Calculated properties

* F6GaMn [R-3]: WC total magnetic moment per atom 0.50 μB per atom